DFT results

perovskite ErLaO3 | hybrid DFT (HSE06) | density 7.91 g cm⁻³ | E_hull (compound itself excluded from the hull) 21 meV per atom
Ge6Mn6Nb (P6/mmm, No. 191) | DFT (r2SCAN) | density 7.88 g cm⁻³ | E_hull (compound itself excluded from the hull) 30 meV per atom | E_coh per atom 3.96 eV atom⁻¹ | DOS(EF) 0.24 per eV per atom
H8Zr5 (I4/m, No. 87) | DFT-PBEsol | G-modulus 24 GPa | Young's modulus (Y) 68 GPa
InKSe2 (I-42d, No. 122), (312)-oriented surface | r²SCAN+rVV10 | surface formation energy 0.48 J m-2
InO8P2Y (I-4m2, No. 119) | DD-r²SCANH with spin-orbit coupling | smallest vertical gap relative to the band gap Eg, both from DD-r2SCANH 0.00 eV
Ge3LiSbTe5 (R3m, No. 160) | DFT (r2SCAN) | theoretical VBM–CBM gap 0.87 eV
Fe2Pt (I4/mmm, No. 139), (102)-oriented surface | DFT (r2SCAN) | workfunction 4.51 eV
MoO6V3 (R32, No. 155) | hybrid DFT (HSE06) | theoretical smallest direct gap 0.80 eV
H5Li2Pt2 (Imma, No. 74) | derived from the RPA on formation and cohesion (on r²SCAN's orbitals) | formation energy per hydrogen atom in the random phase approximation -0.404 eV
Sn3Sr5 (I4/mcm, No. 140) | DFT (r2SCAN) | heat of formation -0.76 eV atom⁻¹
HoMn6Sn6 (P6/mmm, No. 191) | DFT (r2SCAN) | heat of formation -0.19 eV atom⁻¹
ErPbH (P-6m2) | r²SCAN+rVV10 | atomic volume 19.1 Å3/atom
BaSe3Si (C2/m, No. 12) | r²SCAN+rVV10 | heat of formation -1.33 eV atom⁻¹
As4Mo5 (I4/m, No. 87) | the RPA on a reaction (on r²SCAN's orbitals) | energy released on reaction with solid S (RPA) 1.25 eV per S atom
Co3Ge2Zn2 (R-3m, No. 166), (01-18)-oriented surface | DFT (r2SCAN) | surface formation energy 1.34 J m-2
AgPS3 (C2/m, No. 12), (11-1)-oriented surface | r²SCAN+rVV10 | surface formation energy 0.30 J m-2
B2 ZrRu (Pm-3m) | DFT (r2SCAN) | heat of formation -0.72 eV atom⁻¹; vs measured: formation enthalpy = -150 kJ/mol (calorimetry)
Ir3Sc3Zr (R-3, No. 148), no spin | DFT (r2SCAN) | G-modulus 52.8 GPa | Young's modulus (Y) 142 GPa
Al2BeN4Si (Pmn21, No. 31) | r²SCAN, harmonic | lowest Γ-point optical phonon frequency (r2SCAN, negative if imaginary) 248 cm^-1 | ω_max(Γ) (r2SCAN, no LO-TO splitting) 877 cm^-1 | min. cell-doubling phonon freq. (r2SCAN, imaginary as negative) 170 cm^-1 | largest-magnitude imaginary frequency in the r2SCAN phonon spectrum (shown as negative, 0 if none) 0 cm^-1 | highest lattice vibrational frequency from the r2SCAN meta-GGA 1029 cm^-1 | average phonon frequency (r2SCAN) 574 cm^-1
FeSi-type AuBe, (110)-oriented surface | DFT (r2SCAN) | surface formation energy 1.33 J m-2
pseudobrookite Ga2O5Ti | evGW0 | theoretical VBM–CBM gap 5.72 eV
InTiZn2 (P4/mmm, No. 123) | r²SCAN with the coupling to phonons | γ (r2SCAN) 4.89 mJ/(mol K²)
Ag3PSe4 (Pmn21) | DFT (r2SCAN) | bulk elastic modulus 42 GPa
Au4O5Sb2 (Pnna, No. 52) | DFT (r2SCAN) | bulk elastic modulus 46 GPa
AgAlCdTe3 (C2221, No. 20) | derived from the RPA on the volume (on r²SCAN's orbitals) | density calculated in the random-phase approximation 5.49 g cm⁻³
AlSbTeZn (P3m1, No. 156), (11-20)-oriented surface | r²SCAN+rVV10 | VBM depth below vacuum 5.05 eV
Mg3O8V2 (Cmce, No. 64) | derived from the RPA on the volume (on r²SCAN's orbitals) | density calculated in the random-phase approximation 3.499 g cm⁻³; vs measured: density = 3.473 g/cm³ (orthorhombic, calculated from X-ray cell)
Al2O4Zn spinel | AFQMC on cohesion (with the RPA's size correction) | E_coh (AFQMC) 5.775 eV atom⁻¹ | relative correlation contribution to the cohesive energy 31 %
Fe2Gd (Fd-3m, No. 227) | DFT-PBEsol | density 9.91 g cm⁻³ | E_hull (compound itself excluded from the hull) -31 meV per atom | DOS(EF) 0.92 per eV per atom
HgSnBi2 (Pmmn) | r²SCAN+rVV10 | density 10.53 g cm⁻³ | E_hull (compound itself excluded from the hull) 95 meV per atom | E_coh per atom 2.23 eV atom⁻¹ | DOS(EF) 0.43 per eV per atom
P3SbSn2Zn2 (C2, No. 5) | r²SCAN+rVV10 | heat of formation -0.19 eV atom⁻¹
Ti2VIn (Fm-3m), (100) surface | DFT (r2SCAN) | surface formation energy 1.75 J m-2